## orthorhombic InMgNa2F7 in Pnma
r2SCAN shifted to the HSE06 gap results
onset of direct absorption at 1 per μm: 7.54 eV
calculated onset above band gap: 0.12 eV
onset of direct absorption at 10 per μm: 8.09 eV
direct absorption at 589 nm: 0.00 per μm
efficiency of an ideal solar cell 0.5 μm thick by direct absorption: 0.0 %

## monoclinic Hg5CsCl11 in C2/m
r2SCAN+rVV10 shifted to the HSE06 gap results
onset of direct absorption at 1 per μm: 4.32 eV
calculated onset above band gap: 0.40 eV
onset of direct absorption at 10 per μm: 4.98 eV
direct absorption at 589 nm: 0.00 per μm
efficiency of an ideal solar cell 0.5 μm thick by direct absorption: 0.0 %

## triclinic AsPS4 in P-1
r2SCAN+rVV10 shifted to the HSE06 gap results
onset of direct absorption at 1 per μm: 3.19 eV
calculated onset above band gap: 0.08 eV
onset of direct absorption at 10 per μm: 3.46 eV
direct absorption at 589 nm: 0.00 per μm
efficiency of an ideal solar cell 0.5 μm thick by direct absorption: 2.8 %

## rhombohedral Sc3O7P in R3m
r2SCAN shifted to the HSE06 gap results
onset of direct absorption at 1 per μm: 6.91 eV
calculated onset above band gap: 0.28 eV
onset of direct absorption at 10 per μm: 7.05 eV
direct absorption at 589 nm: 0.00 per μm
efficiency of an ideal solar cell 0.5 μm thick by direct absorption: 0.0 %

## C14H12O8SZn in P2/c
r2SCAN+rVV10 shifted to the HSE06 gap results
onset of direct absorption at 1 per μm: 4.37 eV
calculated onset above band gap: 0.00 eV
onset of direct absorption at 10 per μm: 4.40 eV
direct absorption at 589 nm: 0.00 per μm
efficiency of an ideal solar cell 0.5 μm thick by direct absorption: 0.0 %

## rhombohedral Sr6YFeB6O18 in R-3
r2SCAN+U shifted to the HSE06 gap results
onset of direct absorption at 1 per μm: 4.00 eV
calculated onset above band gap: 0.14 eV
onset of direct absorption at 10 per μm: 4.97 eV
direct absorption at 589 nm: 0.00 per μm
efficiency of an ideal solar cell 0.5 μm thick by direct absorption: 0.0 %

## triclinic C16H17NO5 in P-1
r2SCAN+rVV10 shifted to the HSE06 gap results
onset of direct absorption at 1 per μm: 4.25 eV
calculated onset above band gap: 0.72 eV
onset of direct absorption at 10 per μm: 4.98 eV
direct absorption at 589 nm: 0.00 per μm
efficiency of an ideal solar cell 0.5 μm thick by direct absorption: 0.1 %

## orthorhombic TaLu3O7 in Cmcm
r2SCAN shifted to the HSE06 gap results
onset of direct absorption at 1 per μm: 5.20 eV
calculated onset above band gap: 0.23 eV
onset of direct absorption at 10 per μm: 5.79 eV
direct absorption at 589 nm: 0.00 per μm
efficiency of an ideal solar cell 0.5 μm thick by direct absorption: 0.0 %